- B18H16S2 (P21/c): r²SCAN+rVV10 field gradient Vzz (S) -3.25 ×10²¹ V/m², field gradient's asymmetry (S) 0.20, quadrupole coupling size (S) 5.46 MHz, highest NQR line (S) 2.75 MHz
- monoclinic CrInF₄ (C2/m): r²SCAN+U+rVV10 field gradient Vzz (In) -5.21 ×10²¹ V/m², field gradient's asymmetry (In) 0.90, quadrupole coupling size (In) 97.2 MHz, highest NQR line (In) 15.1 MHz, field gradient Vzz (Cr) -4.16 ×10²¹ V/m², field gradient's asymmetry (Cr) 0.61
- triclinic Sn₂In₃Mg₄ (P1̄): r2SCAN meta-GGA field gradient Vzz (Sn) 9.08 ×10²¹ V/m², field gradient's asymmetry (Sn) 0.50
- rhombohedral GaAg₂PdY₄ (R3̄m): r2SCAN meta-GGA field gradient Vzz (Ag) -0.46 ×10²¹ V/m², field gradient's asymmetry (Ag) 0.00, field gradient Vzz (Ga) -1.44 ×10²¹ V/m², field gradient's asymmetry (Ga) 0.00, quadrupole coupling size (Ga) 5.95 MHz, highest NQR line (Ga) 2.98 MHz
- YSc3Se4 (Cmmm): r2SCAN meta-GGA field gradient Vzz (Y) 0.13 ×10²¹ V/m², field gradient's asymmetry (Y) 0.09
- trigonal Ga₂Ir₂MgY (P3̄m1): r2SCAN meta-GGA field gradient Vzz (Ga) 7.58 ×10²¹ V/m², field gradient's asymmetry (Ga) 0.00, quadrupole coupling size (Ga) 31.3 MHz, highest NQR line (Ga) 15.7 MHz
- tetragonal SnV₇ (I4/mmm): r2SCAN meta-GGA field gradient Vzz (Sn) 3.28 ×10²¹ V/m², field gradient's asymmetry (Sn) 0.14
- tetragonal SnRb₂Br₂Cl₄ (I4/mmm): r²SCAN+rVV10 field gradient Vzz (Br) 35.0 ×10²¹ V/m², field gradient's asymmetry (Br) 0.00, quadrupole coupling size (Br) 261 MHz, highest NQR line (Br) 131 MHz, field gradient Vzz (Cl) 15.9 ×10²¹ V/m², field gradient's asymmetry (Cl) 0.02
- orthorhombic MnNaBr₂Cl (Cmcm): r²SCAN+U+rVV10 field gradient Vzz (Na) 0.23 ×10²¹ V/m², field gradient's asymmetry (Na) 0.38, quadrupole coupling size (Na) 0.566 MHz, highest NQR line (Na) 0.290 MHz, field gradient Vzz (Mn) 0.47 ×10²¹ V/m², field gradient's asymmetry (Mn) 0.52
- rhombohedral UBi₃Tl₃Se₈ (R3̄m): r²SCAN+rVV10 field gradient Vzz (Tl) -6.31 ×10²¹ V/m², field gradient's asymmetry (Tl) 0.22, field gradient Vzz (Bi) 8.12 ×10²¹ V/m², field gradient's asymmetry (Bi) 0.43, quadrupole coupling size (Bi) 82.9 MHz, highest NQR line (Bi) 13.6 MHz
- orthorhombic C₁₀H₁₃Br₂N (Fdd2): r²SCAN+rVV10 field gradient Vzz (N) -11.7 ×10²¹ V/m², field gradient's asymmetry (N) 0.02, quadrupole coupling size (N) 5.78 MHz, highest NQR line (N) 4.36 MHz, field gradient Vzz (Br) 70.1 ×10²¹ V/m², field gradient's asymmetry (Br) 0.01
- CaLaBiFeO6 (Pc): r²SCAN+U field gradient Vzz (Ca) -2.51 ×10²¹ V/m², field gradient's asymmetry (Ca) 0.50, quadrupole coupling size (Ca) 2.47 MHz, highest NQR line (Ca) 0.516 MHz, field gradient Vzz (La) -13.3 ×10²¹ V/m², field gradient's asymmetry (La) 0.23
- tetragonal Ga₃PdMg₄ (P4/mmm): r2SCAN meta-GGA field gradient Vzz (Mg) -0.39 ×10²¹ V/m², field gradient's asymmetry (Mg) 0.66, quadrupole coupling size (Mg) 1.88 MHz, highest NQR line (Mg) 0.528 MHz, field gradient Vzz (Pd) 0.87 ×10²¹ V/m², field gradient's asymmetry (Pd) 0.00
- hexagonal Al₃CuPd₂Zr₃ (P6̄2m): r2SCAN meta-GGA field gradient Vzz (Zr) 4.19 ×10²¹ V/m², field gradient's asymmetry (Zr) 0.59, quadrupole coupling size (Zr) 17.8 MHz, highest NQR line (Zr) 5.04 MHz, field gradient Vzz (Pd) 7.64 ×10²¹ V/m², field gradient's asymmetry (Pd) 0.00
- NbPd8 (I4/mmm): r2SCAN meta-GGA field gradient Vzz (Nb) -1.08 ×10²¹ V/m², field gradient's asymmetry (Nb) 0.00, quadrupole coupling size (Nb) 8.39 MHz, highest NQR line (Nb) 1.40 MHz
- Rb2GeTeSeS (C2/m): r²SCAN+rVV10 field gradient Vzz (Ge) -8.00 ×10²¹ V/m², field gradient's asymmetry (Ge) 0.76, quadrupole coupling size (Ge) 37.9 MHz, highest NQR line (Ge) 6.02 MHz, field gradient Vzz (Te) 68.1 ×10²¹ V/m², field gradient's asymmetry (Te) 0.01
- LiBiPt2O4 (P4/nmm): r2SCAN meta-GGA field gradient Vzz (Li) -0.04 ×10²¹ V/m², field gradient's asymmetry (Li) 0.00, quadrupole coupling size (Li) 0.039 MHz, highest NQR line (Li) 0.020 MHz, field gradient Vzz (Bi) -39.0 ×10²¹ V/m², field gradient's asymmetry (Bi) 0.00
- orthorhombic FeLaSi₂ (Cmcm): r2SCAN meta-GGA field gradient Vzz (La) -3.44 ×10²¹ V/m², field gradient's asymmetry (La) 0.82, quadrupole coupling size (La) 17.1 MHz, highest NQR line (La) 3.41 MHz, field gradient Vzz (Fe) -1.36 ×10²¹ V/m², field gradient's asymmetry (Fe) 0.45
- ScZr2Cu2 (P4/mbm): r2SCAN meta-GGA field gradient Vzz (Sc) 2.03 ×10²¹ V/m², field gradient's asymmetry (Sc) 0.00, quadrupole coupling size (Sc) 10.8 MHz, highest NQR line (Sc) 2.31 MHz, field gradient Vzz (Zr) 3.81 ×10²¹ V/m², field gradient's asymmetry (Zr) 0.12
- monoclinic Np₂MnTl₂Se₆ (C2/m): r²SCAN+rVV10 field gradient Vzz (Tl) -6.90 ×10²¹ V/m², field gradient's asymmetry (Tl) 0.23, field gradient Vzz (Mn) -1.47 ×10²¹ V/m², field gradient's asymmetry (Mn) 0.45, quadrupole coupling size (Mn) 11.7 MHz, highest NQR line (Mn) 3.40 MHz
- BaMg2Al2 (I4/mmm): r2SCAN meta-GGA field gradient Vzz (Ba) 7.06 ×10²¹ V/m², field gradient's asymmetry (Ba) 0.00, quadrupole coupling size (Ba) 40.3 MHz, highest NQR line (Ba) 20.1 MHz, field gradient Vzz (Mg) -0.34 ×10²¹ V/m², field gradient's asymmetry (Mg) 0.00
- orthorhombic RhHfGe (Pnma): r2SCAN meta-GGA field gradient Vzz (Hf) -9.09 ×10²¹ V/m², field gradient's asymmetry (Hf) 0.13, quadrupole coupling size (Hf) 740 MHz, highest NQR line (Hf) 158 MHz, field gradient Vzz (Rh) -3.47 ×10²¹ V/m², field gradient's asymmetry (Rh) 0.79
- cubic IrNb₃ (Pm3̄n): r2SCAN meta-GGA field gradient Vzz (Nb) 8.55 ×10²¹ V/m², field gradient's asymmetry (Nb) 0.00, quadrupole coupling size (Nb) 66.1 MHz, highest NQR line (Nb) 11.0 MHz, field gradient Vzz (Ir) 0.00 ×10²¹ V/m²
- potassium nitrate-IV: r2SCAN meta-GGA field gradient Vzz (K) 1.40 ×10²¹ V/m², field gradient's asymmetry (K) 0.99, quadrupole coupling size (K) 2.04 MHz, highest NQR line (K) 1.18 MHz, field gradient Vzz (N) -0.147 ×10²¹ V/m², field gradient's asymmetry (N) 0.74